Simulation summary

Crystal, System, Method, Remark, Δr_max of the slab atoms as the ejected HfCl4 comes clear [Å]
reconstructed bare monoclinic HfO2(001) with 5.7 nm⁻² of O sites then each taken by 2 Cl, "recoil ejection of HfCl4 from the surface, kick along the outward normal to the group HfCl4 as a whole with ligands that it shared with its neighbours, which has 2 Hf-O and 3 Cl-Hf bonds to the surface and whose Hf lies 2.26 Å below the highest atom, 1.06 nm² cell at 0 K, one trajectory after a recoil of 6.713 eV", r²SCAN molecular dynamics, "may be off, as the trajectory didn't conserve energy well", 2.47